{"formula": "Cs2LiV3F12", "sg": "R-3m, #166", "xc": "r2SCAN+U", "mean atomic volume [A^3/atom]": 15.4}